Calculated properties

ωB97X-D3(BJ) run on transition state of the gas-phase reaction SiCl(CH3)3 + Si(OH)3(Si(OH)3) → Si(CH3)3(Si(OH)3) + SiCl(OH)3, singlet path; second reactant: a molecular model of an oxygen vacancy, which is an Si-Si bond; surface modeled: silica (remark: another of the model's groups binds in the highest saddle, which may lie too low) finished: breaking silicon–chlorine bond distance = 3.15 angstrom, Mayer bond order of the breaking Si–Cl bond = 0.14, interatomic distance of the Si–Si bond undergoing cleavage = 2.50 angstrom, Mayer bond order (MBO) of the Si–Si bond being broken = 0.52, Si–Si bond-forming distance = 2.82 angstrom, Mayer bond index of the incipient Si–Si bond = 0.35
ωB97X-D3(BJ) run on the transition state of the gas-phase ligand exchange RhCl3 + Si2H6 → RhHCl2 + SiH3SiH2Cl, triplet path finished: d(Si–Cl) of the forming bond = 2.47 angstrom, Mayer bond index for the forming Si-Cl bond = 0.46
ωB97X-D3(BJ) run on gas-phase oxidative addition IrCp + SiH2Cl2 → Ir(SiH2Cl)CpCl finished: d(Si–Cl) of the broken bond in the product = 3.12 angstrom, Mayer bond order (MBO) of the cleaved Si–Cl bond in the product = 0.06, new Ir–Si bond length in the product = 2.34 angstrom, MBO of the newly formed Ir–Si bond in the product = 0.97, new Ir–Cl bond length in the product = 2.26 angstrom, MBO of the newly formed Ir–Cl bond in the product = 0.91
ωB97X-D3(BJ) run on gas-phase insertion TS for SiH2Cl2 + SiCl2 → SiH2ClSiCl3, singlet-state reaction finished: breaking silicon–chlorine bond distance = 2.30 angstrom, Mayer bond order of the breaking Si–Cl bond = 0.66, Si–Si bond-forming distance = 2.45 angstrom, Mayer bond index of the incipient Si–Si bond = 0.72, d(Si–Cl) of the forming bond = 2.28 angstrom, Mayer bond index for the forming Si-Cl bond = 0.70
ωB97X-D3(BJ) run on the transition state of the gas-phase reaction SiCl(CH3)3 + Si(CH3)(OSiH3)3 → Si(CH3)4 + SiCl(OSiH3)3, singlet path, step 1 of 2; second reactant: a molecular model of a methyl; surface modeled: a low-k organosilicate (remark: another of the model's groups binds in the highest saddle, which may lie too low) finished: silicon–chlorine distance for the bond that the reaction forms = 3.46 angstrom, Si-Cl MBO (bond formed on reaction) = 0.08
ωB97X-D3(BJ) run on the transition state of the gas-phase silylation MoO2Cl2 + Si2Cl6 → MoO2(SiCl3)Cl + SiCl4, singlet path finished: d(Si–Cl) of the forming bond = 2.33 angstrom, Mayer bond index for the forming Si-Cl bond = 0.65
ωB97X-D3(BJ) run on gas-phase ligand exchange Si(CH3)3(N(CH3)2) + SiH2Cl2 → SiCl(CH3)3 + SiH2ClN(CH3)2 finished: length of the newly formed Si–Cl bond in the first product = 2.08 angstrom, Si–Cl Mayer bond order in the first product (new bond) = 1.09, Hirshfeld charge of Si in the first product = 0.39 e, length of the newly formed Si–N bond in the second product = 1.70 angstrom, Mayer bond order (MBO) of the newly formed Si–N bond in the second product = 1.21, Hirshfeld charge on Si in the second product = 0.36 e
B3LYP-D4/C-PCM run on second transition state in the aqueous cleavage of the Si-Cl bond of SiCl2(OH)-Cl by water (helped by HF), 3 further explicit waters, etchant at 1 mol/L, associative path; at this point: 2 H transfers finished: length of the Si–Cl bond to the leaving group = 2.110 angstrom, absolute value of the imaginary frequency = 447 cm^-1